Computed values

siderite (iron carbonate), N_O center, 4.17% N doping by GGA-PBEsol → a-axis lattice constant 4.666 angstrom, cell parameter along the c axis 14.90 angstrom, mean dopant–nearest-neighbour distance 1.301 angstrom, relative variation of the volume per atom -0.178 %